Simulation summary

formula; space group; system; theory; remark; result
BaO10Si3Y2; P21/m, monoclinic; p-type transport; HSE06+SOC; The holes are so heavy that they may hop rather than move in bands, which the calculation assumes; "peak τ-scaled power factor σS²/τ at 300 K 7.9 ×10¹⁰ W/(m K² s); peak τ-scaled power factor σS²/τ at 600 K 8.7 ×10¹⁰ W/(m K² s); peak τ-scaled power factor σS²/τ at 900 K 8.5 ×10¹⁰ W/(m K² s)"
K2C2O4·H2O; C2/c, monoclinic; p-type transport; r2SCAN+SOC; The holes are so heavy that they may hop rather than move in bands, which the calculation assumes; peak τ-scaled power factor σS²/τ at 900 K 5.6 ×10¹⁰ W/(m K² s)
alpha-selenium dioxide; -; p-type transport; r2SCAN+SOC; -; peak τ-scaled power factor σS²/τ at 900 K 38 ×10¹⁰ W/(m K² s)
CaSn4Te5; Immm, orthorhombic; conduction-band electrons; HSE06+SOC; -; "peak τ-scaled power factor σS²/τ at 300 K 16 ×10¹⁰ W/(m K² s); peak τ-scaled power factor σS²/τ at 600 K 55 ×10¹⁰ W/(m K² s); peak τ-scaled power factor σS²/τ at 900 K 110 ×10¹⁰ W/(m K² s)"
SeTe; P1, triclinic; conduction-band electrons; HSE06+SOC; -; "peak τ-scaled power factor σS²/τ at 300 K 12 ×10¹⁰ W/(m K² s); peak τ-scaled power factor σS²/τ at 600 K 38 ×10¹⁰ W/(m K² s); peak τ-scaled power factor σS²/τ at 900 K 65 ×10¹⁰ W/(m K² s)"
Cu2La2O2SeTe; P4mm, tetragonal; conduction-band electrons; HSE06+SOC; -; peak relaxation-time-normalized power factor at 300 K with S at least 100 μV K⁻¹ in absolute value 7.4 ×10¹⁰ W/(m K² s)
CsH2PO2; Pnma; holes; HSE06+SOC; The holes are so heavy that they may hop rather than move in bands, which the calculation assumes; "peak τ-scaled power factor σS²/τ at 600 K 13 ×10¹⁰ W/(m K² s); peak τ-scaled power factor σS²/τ at 900 K 13 ×10¹⁰ W/(m K² s)"
Li2S3Sn; C2/c, monoclinic; p-type transport; HSE06+SOC; -; "peak τ-scaled power factor σS²/τ at 300 K 41 ×10¹⁰ W/(m K² s); peak τ-scaled power factor σS²/τ at 600 K 75 ×10¹⁰ W/(m K² s); peak τ-scaled power factor σS²/τ at 900 K 95 ×10¹⁰ W/(m K² s)"